First-principles data

Formula  Symmetry  Functional  Sizes of the largest moments within atomic spheres (Co) [μB]  Sizes of the largest moments within atomic spheres (O) [μB]
CoP2O7  P-1, triclinic  HSE06  3.15  0.25